Hf2NbAl (P4/mmm), on the lattice of Hf2ZrAl by WC => density of states within about 0.2 eV of the Fermi level 1.031 states/eV per atom, mean Fermi velocity 3.046 10⁵ m/s